First-principles data

compound	symmetry	system	functional	density of states within about 0.4 eV of the Fermi energy [states/eV per atom]
BaPd4SnP2	P4/mmm	neutral P-on-Sn antisite, 32-atom cell	TASK	0.511